Calculated properties

- Zn2InSbO6 (R3): r²SCAN for the defects, against the other code's G0W0 band edges p-type doping limit above the G0W0 VBM 2.39 eV, n-type doping limit below the G0W0 CBM -0.28 eV
- AlTaO4 (C2/m): HSEsol formation energy from the elements -3.13 eV/atom
- Pb7CdTi8O24 (P4mm): B3LYP atomic volume 14.2 Å^3/atom
- Pb3Ti2O7 (I4/mmm): HSE06 calculated lowest direct bandgap 3.07 eV
- Sc2Fe3Ga4 (Cmc2_1): r2SCAN net spin moment 0.00 μ_B/atom
- La2Au (Pnma), (112) surface: r2SCAN surface energy per unit area 0.89 J/m2
- Zr3TaN4 (Pm-3m), Vac_N^0: r2SCAN vacancy-induced change in total magnetic moment 0.00 μ_B
- LiCa3OsO6 (R-3c): HSE06 calculated bandgap energy 2.71 eV
- Zr3WN6 (Cmc2_1): r²SCAN+rVV10 shear modulus 84 GPa, E-modulus 219 GPa
- alpha-quartz SiO2 (P3221), F on O's site: r²SCAN, against HSE06's band edges donor level below the CBM 2.56 eV, deepest-level depth for F 2.56 eV, defect acceptor level above the valence band edge 5.22 eV
- La2MgO2Se2 (Ibam): r2SCAN electronic part of the relative permittivity at the r²SCAN level 5.05
- Hf2S3 (C2/m), Vac_S^0: r2SCAN vacancy formation energy of the most electronegative element 4.08 eV, vacancy-induced change in total magnetic moment 0.00 μ_B
- Ni2In-type MnNiGa, (10-12) facet: r2SCAN O adsorption energy (r2SCAN) -0.494 eV
- CoMo17N36 (R3m): r2SCAN shear modulus 200 GPa, E-modulus 502 GPa
- Ga3SiCN3 (Pmn2_1): r2SCAN bulk elastic modulus 205 GPa
- TiWB (C2/m): r2SCAN net spin moment 0.00 μ_B/atom
- BaInBi (Pnma), (101) facet: RPBE (remark: relaxed again to a b axis 9% longer than its try's) RPBE ΔE_ads(*O) -0.84 eV, CO adsorption energy (RPBE) -0.34 eV, energy of adsorption of O minus that of CO using the Hammer–Hansen–Nørskov revised PBE (RPBE) functional -0.50 eV
- Ba5Sb3 (P6_3/mcm), (11-20) facet: r2SCAN surface energy per unit area 0.52 J/m2
- AgMgGaSe3 (C222_1), (301) facet: r²SCAN+rVV10 surface energy per unit area 0.61 J/m2
- ordered CaZr0.75Ti0.25O3 (P-1): HSE06 net spin moment 0.00 μ_B/atom
- CaAl2P2 (P6_3/mmc): HSE06 calculated bandgap energy 0.87 eV
- Ni3PtGe4 (P2_1/m), (012) facet, without spin polarization: r2SCAN surface energy per unit area 1.21 J/m2
- Rb2Sn3O7 (P-1): r2SCAN formation energy from the elements -1.83 eV/atom
- Hf2TaAlC2 (P6_3/mmc): r2SCAN atomic volume 14.5 Å^3/atom